First-principles data

r²SCAN run on BaSrCu2O4 [Amm2], (001) surface, ending in O over Sr, from the bulk band edges finished: electron affinity = 2.24 eV
r²SCAN with HSE06 band edges run on SnK₄O₄ [P-1], point defect Va_{K}, 2i site, fractional coordinates 0.26, 0.91, 0.33, growth regime where this defect forms most readily (remark: further charges may be stable) finished: formation energy with Fermi level in mid gap = 1.20 eV
HSE06 run on NH₆InP₂O₆(10-10) surface [P6₃mc], outermost layer O, subsurface HP (out of NH₂InP), 2 O, 2 H, NHIn (out of NH₂InP), O, 2 O, H and H₂P₂, from the bulk band edges finished: electron affinity = 3.39 eV
r²SCAN with HSE06 band edges run on 3R-CuLaO₂, point defect Cuᵢ, at the defect's most favorable μ limit (remark: further charges may be stable) finished: formation energy with Fermi level in mid gap = 1.42 eV
r²SCAN with HSE06 band edges run on sinoite (Si₂ON₂), point defect Ti_{Si} finished: emission width at 300 K (hole capture at charge -1) = 0.74 eV
r²SCAN run on AuNi₄Tm(110) surface [F-43m], outermost layer TmNi₂Au, subsurface 2 Ni and, on the other side, outermost layer 2 Ni, subsurface TmNi₂Au finished: mean surface energy = 1.97 J/m², mean tensile surface stress averaged over directions = 1.7 N/m
r²SCAN run on monoclinic HfO₂, C_{O}–In_{Hf} (remark: the host may rearrange around C_O–In_Hf(+5); the host may rearrange around C_O(+6); C_O(+6) may not be converged) finished: binding energy (positive if they attract) (C_O(+6) + In_Hf(-1) → C_O–In_Hf(+5)) = 1.89 eV
r²SCAN run on NbBO4 [I41/amd], (112) surface, ending in O over O and NbB finished: surface energy = 0.97 J/m²